First-principles data

The complex formed by N substituting for P and a vacant Ga site in zinc blende GaP (net charge -3 e) was studied in r²SCAN (remark: such values missed their lab check, which had only other elements; one k-point can split like atoms by about 0.3 eV), where its initial-state Ga 2p core-level binding-energy shift relative to the perfect crystal, averaged over 3 atoms 2.5 Å from the defect center equals -0.91 eV, its initial-state P 2p core-level binding-energy shift relative to the perfect crystal, averaged over 3 atoms 2.9 Å from the defect center equals -1.64 eV, its initial-state Ga 2p core-level binding-energy shift relative to the perfect crystal, averaged over 6 atoms 4.0 Å from the defect center equals -1.00 eV and its initial-state P 2p core-level binding-energy shift relative to the perfect crystal, averaged over 3 atoms 4.7 Å from the defect center equals -0.78 eV.
Within r²SCAN, the complex formed by Ge substituting for Ga and the H interstitial in monoclinic Ga₂O₃ (net charge 0, at the Ga lattice position having 4 O atoms 1.84 to 1.87 Å away) (remark: such values missed their lab check, which had only other elements) is found to have a Ga 2p XPS binding energy shift from the pristine host (initial-state approximation, one atom 2.2 Å away from the defect center) of -0.06 eV, an initial-state Ga 2p core-level binding-energy shift relative to the perfect crystal, averaged over 2 atoms 2.9 Å from the defect center of 0.08 eV, a Ga 2p XPS binding energy shift from the pristine host (initial-state approximation, one atom 3.2 Å away from the defect center) of 0.10 eV, an initial-state Ga 2p core-level binding-energy shift relative to the perfect crystal, averaged over 2 atoms 3.6 Å from the defect center of 0.01 eV, a Ga 2p XPS binding energy shift from the pristine host (initial-state approximation, one atom 3.7 Å away from the defect center) of -0.11 eV and a Ga 2p XPS binding energy shift from the pristine host (initial-state approximation, one atom 3.8 Å away from the defect center) of 0.15 eV.
Within r²SCAN, Mg on Ga's site next to Te on As's site in zinc-blende GaAs in F-43m (charge 0) (remark: such values missed their lab check, which had only other elements; one k-point can split like atoms by about 0.3 eV) is found to have an initial-state Ga 2p core-level binding-energy shift relative to the perfect crystal, averaged over 3 atoms 3.3 Å from the defect center of 0.23 eV, an initial-state Ga 2p core-level binding-energy shift relative to the perfect crystal, averaged over 2 atoms 4.2 Å from the defect center of -0.07 eV and an initial-state Ga 2p core-level binding-energy shift relative to the perfect crystal, averaged over 3 atoms 5.0 Å from the defect center of -0.11 eV.